Computed values

formula	space group	case	theory	volume [Å³ per atom]
monoclinic LiBa3N	#12	nonmagnetic calculation	r2SCAN	41